DFT results

According to r²SCAN on r²SCAN+rVV10 geometries, a surface O atom (bonded to 3 Zr, and to B of the adsorbate; 1.0 Å below the adsorbate-free surface's top heavy atom) beside the adsorbed product of the step O-H* + BCl3 → O-BCl2* + HCl on monoclinic ZrO2(-111) hydroxylated to 4.5 bridged OH groups/nm² (adsorbed at an areal density of 0.75/nm²) (remark: the product may have lower forms) has a ground-state Bader charge of O of -1.51 e and a q_Bader(O) with the core hole (hole charge included) of -0.91 e.